DFT results

Crystal  Space group  System  Theory  Remark  Highest optical phonon frequency at Γ [cm⁻¹]
AlPO4  I-4  +2.4% uniaxial strain along [110], other dimensions held  MACE-MPA-0 (machine-learned potential)  without LO-TO splitting  1092
platinum(IV) oxide  -  isolated sheet, -1.6% in-plane biaxial strain  PBEsol  without LO-TO splitting  595